First-principles data

MACE-MPA-0 (machine-learned potential) predicts that LaY3N4 (space group Pm-3m) has a formation energy from the elements of -1.59 eV atom⁻¹.
DFT-PBE predicts that Hf3MoW2N6 (space group P3) has a N(E) within ~0.4 eV of E_F of 0.176 states/eV per atom and a ΔH_mix relative to HfWN2 (P-6) and HfMoN2 (P-6) of 0.997 meV atom⁻¹.